Calculated properties

Task: estimate the ωB97M-V//r2SCAN+rVV10 result for the reaction NH3(g) + CH3* → NH2* + CH4(g) (exchange with a surface group; the molecule's H atom bonds to the surface group's C atom, and the rest of the molecule stays on the surface) at a surface Ga atom on +3.0% in-plane-strained GaN(0001) surface covered with H apart from the reacting site (H coverage of 3/4 monolayer, adjacent Ga-H group, surface supercell of 1.11 nm²) (remark: not checked against measurements).
Answer: activation barrier (from the adsorbed state) 1.68 eV, transition-state energy (relative to the separated reactants) -0.25 eV and reverse barrier (from the adsorbed products) 0.42 eV

Q: What does HSE06-D3(BJ)//r2SCAN+rVV10 give for the etch step (*N)(*O)2SiF + HF(g) + H2O(g) → (*N)(*O)SiF2 + *OH + H2O(g) (HF breaking the Si-O back bond, with H2O as the proton's relay) on amorphous Si2N2O with 1.7 NH2, 3.4 OH and 3.4 NH per nm² (at the Si that starts bonded to F at 1.59, O at 1.62, O at 1.62 and N at 1.70 Å, whose 1.62 Å bond breaks, 1.18 nm² cell) (remark: r2SCAN+rVV10 missed its lab check on barriers; a higher saddle may lie on the way; a lower path may exist; its edge-sharing tetrahedra may be unusually reactive; one patch of a glass that a learned potential made; one site of one small amorphous model; the surface is metastable, as it has a lower form)?
A: The activation barrier (from the adsorbed state) is 2.35 eV, the transition-state energy (relative to the separated reactants) is 0.91 eV and the reverse barrier (from the adsorbed products) is 1.64 eV.

Q: What does r2SCAN+rVV10 give for the reaction CH3* + H* → CH4(g) (recombinative desorption) at two bonded surface atoms (In-CH3 and As-H) on otherwise clean (110)-oriented GaAs surface (periodic surface cell, 1.35 nm²) (remark: this method missed its lab check on barriers; a higher saddle may lie on the way)?
A: The activation barrier is 1.57 eV and the reverse barrier (from the adsorbed products) is 2.17 eV.

Q: What does HSE06-D3(BJ)//r2SCAN+rVV10 give for the reaction CBr4(g) → CBr3* + Br* (dissociative adsorption; CBr3 goes to the P atom and Br to the In atom) at two bonded surface atoms (bare In and bare P) on (111)A-oriented InP with a clean 2×2 surface (periodic surface cell, 1.80 nm²) (remark: r2SCAN+rVV10 missed its lab check on barriers; a spin crossing wasn't calculated)?
A: The activation barrier (from the adsorbed state) is 0.62 eV, the transition-state energy (relative to the separated reactants) is -0.11 eV, the reverse barrier is 1.40 eV and the overall barrier (largest rise from any state to a later one) is 0.62 eV.

Task: estimate the HSE06-D3(BJ)//r2SCAN+rVV10 result for the reaction N-AlMe2* + NH2 → N-AlMe(CH2)* + NH3 (hydrogen abstraction by a radical; following N-H* + AlMe3 → N-AlMe2* + CH4; the grafted Al is bonded to one N and one NH2 of the surface) on AlN(10-10), with one NH2 on each top Al and one H on each top N (0.93 nm² cell) (remark: not checked against measurements).
Answer: activation barrier (from the adsorbed state) 0.39 eV

Q: What does ωB97M-V//r2SCAN+rVV10 give for the ligand transfer F* + Sn(acac)2 → acac* + SnF(acac), which hands acac to a top Hf atom (originally bonded to 6 F) on HfF4 (100) (1.52 nm^2 surface supercell) (remark: r2SCAN+rVV10 missed its lab check on barriers; a lower path may exist; no saddle was found)?
A: The activation barrier (from the adsorbed state) is 0.70 eV.

Task: estimate the ωB97M-V//r2SCAN+rVV10 result for the ligand transfer F* + Al(C2H5)3 → C2H5* + AlF(C2H5)2, which hands C2H5 to a top Sc atom (originally bonded to 5 F) on 5-coordinated surface site of ScF3 (100) (1.62 nm^2 surface supercell) (remark: r2SCAN+rVV10 missed its lab check on barriers; no saddle was found; the product has a lower form).
Answer: activation barrier (from the adsorbed state) 3.33 eV

Q: What does rev-vdW-DF2 on r2SCAN+rVV10 geometries give for the reaction Ge-S + NH3 → Ge-NH2 + H-S of one molecule with one Ge-S bond in glassy GeS2 (attack at the Ge of one GeS2 unit, 2.42 Å bond picked for low final-state energy, leaving S shared by 2 Ge with a bridging angle of 89°) (remark: barely checked against measurements; a learned potential made the glass; probably about 0.2 eV too low, to judge by coupled cluster on molecules; the highest of 2 saddles)?
A: The activation barrier (from the molecule's lowest state beside the bond) is 0.92 eV.

Q: What does RPBE//r2SCAN+rVV10 give for the reaction O-SiH2(NHtBu)* + iPrOH → O-SiH2(OiPr)* + tBuNH2 (co-reactant's ligand exchange; following O-H* + SiH2(NHtBu)2 → O-SiH2(NHtBu)* + tBuNH2; the grafted Si is bonded to one O of the surface) on OH-terminated α-cristobalite SiO2(101) with 4.9 OH nm⁻² as single silanols (slab area 1.63 nm² per cell) (remark: r2SCAN+rVV10 missed its lab check on barriers; a higher saddle may lie on the way)?
A: The activation barrier (from the adsorbed state) is 1.08 eV and the transition-state energy (relative to the separated reactants) is 0.85 eV.

Q: What does HSE06-D3(BJ)//r2SCAN+rVV10 give for the ligand transfer F* + Al(CH3)3 → CH3* + AlF(CH3)2, which hands CH3 to a top In atom (originally bonded to 3 O and 3 F; already with 1 CH3 in place of as many F) on fluorine-terminated bixbyite-type In2O3(111) with a F surface density of 3.4 nm⁻² (1.78 nm^2 surface supercell) (remark: r2SCAN+rVV10 missed its lab check on barriers; a higher saddle may lie on the way; other bonds change too; the barrier may be largely the molecule's release from another site; the reagent may bind far more strongly at the surface's O)?
A: The activation barrier (from the adsorbed state) is 1.31 eV and the overall barrier (largest rise from any state to a later one, desorption included) is 2.59 eV.

Q: What does HSE06-D3(BJ)//r2SCAN+rVV10 give for the etch step (*N)3Si(OH) + H2O(g) → (*N)2Si(OH)2 + *NH (H2O breaking the Si-N back bond, with a neighbouring group of the surface as the proton's relay) on amorphous Si3N4 with 4.3 NH2 and 4.3 NH per nm² (at the Si that starts bonded to O at 1.65, N at 1.73, N at 1.78 and N at 1.79 Å, whose 1.73 Å bond breaks, 1.16 nm² cell) (remark: r2SCAN+rVV10 missed its lab check on barriers; a lower path may exist; its edge-sharing tetrahedra may be unusually reactive; one patch of a glass that a learned potential made; one site of one small amorphous model; the surface is metastable, as it has a lower form)?
A: The activation barrier (from the adsorbed state) is 2.17 eV, the transition-state energy (relative to the separated reactants) is 1.35 eV and the reverse barrier is 1.56 eV.

Q: What does r2SCAN+rVV10 give for the reaction SiH2* → SiH* + H* (further dissociation; following SiH4 → SiH3* + H* and then SiH3* → SiH2* + H*; the grafted Si is bonded to three Co of the surface) on uncovered Co(0001) surface (periodic surface cell, 0.84 nm²) (remark: not checked against measurements)?
A: The activation barrier is 0.03 eV and the reverse barrier is 0.23 eV.

Q: What does RPBE//r2SCAN+rVV10 give for the reaction AsH3(g) → AsH2* + H* (dissociative adsorption; AsH2 goes to the Al atom and H to the Sb atom) at two bonded surface atoms (bare Al and bare Sb) on clean (110) surface of AlSb (periodic surface cell, 1.61 nm²) (remark: r2SCAN+rVV10 missed its lab check on barriers; a higher saddle may lie on the way)?
A: The activation barrier (from the adsorbed state) is 0.88 eV, the transition-state energy (relative to the separated reactants) is 0.65 eV and the reverse barrier is 0.51 eV.

Task: estimate the HSE06-D3(BJ)//r2SCAN+rVV10 with a CCSD(T) cluster correction result for the etch step (*Si)2(*SiI)SiI + H2O(g) + H2O(g) → (*Si)2(*SiI)Si(OH) + HI(g) + H2O(g) (H2O replacing I, with a second H2O as the proton's relay) on Si(100)-2×1 with the dangling bond of every dimer atom saturated by one I (supercell cross-section 1.18 nm²) (remark: r2SCAN+rVV10 missed its lab check on barriers; a higher saddle may lie on the way; includes the strain of a crowded layer).
Answer: activation barrier (from the adsorbed state) 1.37 eV and transition-state energy (relative to the separated reactants) 0.83 eV

Task: estimate the r2SCAN+rVV10 result for the etch step (*Ge)(*Si)(*SiH)GeH + H(g) → (*Ge)(*SiH)GeH2 + *Si• (H• breaking the Ge-Si back bond, from the Ge side) on (100)-oriented Si0.5Ge0.5 with a 2×1 surface whose dimer atoms each carry one H (at a site with one Ge that starts bonded to H at 1.54, Si at 2.40, Si at 2.46 and Ge at 2.44 Å, whose 2.40 Å bond breaks, 1.22 nm² cell) (remark: this method missed its lab check on barriers; for an etchant aimed at that atom, though a free one may go elsewhere; no saddle was found; one random arrangement of the alloy; semilocal DFT tends to lower or remove radicals' barriers).
Answer: activation barrier (from the start of the path) 0.00 eV

Q: What does r2SCAN on r2SCAN+rVV10 geometries give for the reaction Ca-O + NH3 → Ca-NH2 + H-O of one molecule with one Ca-O bond in glassy CaMgSi2O6 (one representative site: d(Ca–O) = 2.41 Å, attacked Ca neighbors 7 O, leaving O neighbors 1 Si + 3 Ca, ∠Ca–O–X = 98°, 101°, 161° from this bond) (remark: barely checked against measurements; a learned potential made the glass; other bonds change too; probably about 0.2 eV too low, to judge by coupled cluster on molecules; the search is unsure in glasses with a metal; the attacked bond doesn't fully break)?
A: The activation barrier (from the molecule's lowest state beside the bond) is 1.42 eV.